Simulation summary

W2TiSiC4 in P3m1, (11-20) surface, 8.0 Å film
functional: optPBE-vdW
remark: doubtful: the gap is so narrow that the bands may be crossed or inverted
calculated band gap: 0.08 eV

ordered Ba<sub>0.2</sub>Sr<sub>0.8</sub>O in C2/m, (010)-oriented surface, 5.5 Å thick layer
functional: HISS
calculated band gap: 2.63 eV

In5N2PAs2 in R3m, (11-20) surface, 5.9 Å film
functional: hybrid DFT (HSE06)
calculated band gap: 1.18 eV

SrFe2ZrO6 in Pmn21, (010) surface, 11.0 Å film
functional: hybrid DFT (HSE06)
remark: not the ground state; doubtful: the cells may be in different spin or electronic states, so their differences needn't come from the stated change
calculated band gap: 0.70 eV

OSSb<sub>2</sub>Se in C2/m
functional: r2SCAN0
calculated band gap: 2.37 eV

Ba3NiRu2Ir3As6 in F222
functional: DFT (PBEsol)
calculated band gap: 0.00 eV

GaGeInTe<sub>3</sub> in P3m1
functional: hybrid DFT (HSE06)
calculated band gap: 0.00 eV

CoHfMoTi in F-43m, (110)-oriented surface, 8.8 Å thick layer
functional: DFT (LDA)
calculated band gap: 0.00 eV

TaTi<sub>3</sub> in Imm2
functional: hybrid DFT (HSE06)
calculated band gap: 0.00 eV
lab value: TaTi3 (phase not stated): band gap 0 eV (a metal, no gap)

CsPbBiCl6 in P312, (11-20) surface, 7.3 Å film
functional: hybrid DFT (HSE06)
calculated band gap: 4.68 eV

CoRhSi<sub>2</sub>Sr in I-4m2
functional: HISS
calculated band gap: 0.00 eV

Ni<sub>2</sub>Pt, (001)-oriented film, approximately 11 Å thick, with Co on the outermost Ni sites
functional: DFT (r2SCAN)
calculated band gap: 0.00 eV

Sc4Pd2AuIn in R-3m
functional: hybrid DFT (HSE06)
calculated band gap: 0.00 eV

Br<sub>6</sub>KNaTe in P312, (11-20)-oriented surface, 7.3 Å thick layer
functional: r2SCAN+rVV10
calculated band gap: 2.39 eV

Bi<sub>4</sub>Ni in P4/nbm
functional: HISS+SOC
calculated band gap: 0.00 eV

FeRu<sub>2</sub>V<sub>5</sub> in I4/mmm, (100)-oriented surface, 6.2 Å thick layer
functional: hybrid DFT (HSE06)
calculated band gap: 0.00 eV